Simulation summary

Calculations on orthorhombic TiMnFe2Ir2Al2 in Fmm2 with PBEsol yield a computed band gap of 0.0 eV.
With r²SCAN0, we obtain for orthorhombic CsRbMgH4 in Cmcm a computed band gap of 5.1 eV.
Calculations on monoclinic FePd2Co2Pt4 in Cm with r²SCAN yield a computed band gap of 0.0 eV.
With HSE06+D3(BJ), we obtain for NbW3S3Se5 in P3m1 (at 2 GPa) a computed band gap of 0.0 eV.
Calculations on LaCuZnGe2 in I-4m2 with PBEsol yield a computed band gap of 0.0 eV.
Calculations on tetragonal Y3PdLi2 in P4/mmm with PBEsol yield a computed band gap of 0.0 eV.
Calculations on C12H12Cl4AuN2 in P-1 (at 1.5 GPa) with r²SCAN+D3(BJ) yield a computed band gap of 0.0 eV.
With SCAN+rVV10, we obtain for C7H9NO2S in P1 a computed band gap of 4.4 eV.
Calculations on rhombohedral ordered Cd0.75Mg0.25S0.5Te0.5 in R3m with HSE06 yield a computed band gap of 1.0 eV.
With GW (G0W0 from HSE06), we obtain for B1 yttrium mononitride (+1.5% axial strain in the [001] direction) a computed band gap of 1.1 eV. As measured, unstrained YN (Fm-3m) has a band gap of 1.5 eV.
With HSE06, we obtain for monoclinic Cu2HgSiSeTe3 in Cm ((100) biaxial strain, ε = +1%) a computed band gap of 0.7 eV.
Calculations on NdSF in P4/nmm with revM06 yield a computed band gap of 3.5 eV. In experiments on NdSF (P4/nmm), the optical gap is 2.6 eV (tetragonal, PbFCl type, diffuse reflectance).